DFT results

Calculations on ZnSbSe in Pmn21 with PET-OMat-S (machine-learned potential) (remark: doubtful: it relaxed to a cell whose proportions differ from the given one's by over 8%) yield a mean atomic volume of 24.0 Å3/atom.